Simulation summary

formula  symmetry  case  functional  remark  lowest optical phonon at the zone centre (negative if imaginary) [cm⁻¹]
Ti5WZn2  I4/mmm  -  PBEsol  -  79.39
tetragonal NbFeIr2  #123  -  MACE-MPA-0 (machine-learned potential)  -  106.0
tetragonal BeZnSn2As4  #82  -  PET-MAD-S 1.6 (machine-learned potential)  -  80.36
tetragonal ordered Sn0.5Si0.5As  #122  -  PET-MAD-S 1.6 (machine-learned potential)  -  22.53
hexagonal CuNiS2  #194  -  MACE-MPA-0 (machine-learned potential)  -  39.67
hexagonal TiTaAl  #194  -  PET-OMAD-S (machine-learned potential)  -  76.30
monoclinic IrHgS4  #10  -  PBEsol  -  56.11
tetragonal TiCoPtAl  #93  -  MACE-MPA-0 (machine-learned potential)  -  24.07
triclinic C20H10N2  #2  at p = 4 GPa  rVV10  doubtful: the cell isn't fully relaxed  59.86
rhombohedral VPbO2  #166  -  MACE-MPA-0 (machine-learned potential)  -  -29.66
TiFe4In  F-43m  -  PBEsol  doubtful  163.1
orthorhombic Ti6CrMn5  #65  -  MACE-MPA-0 (machine-learned potential)  -  137.4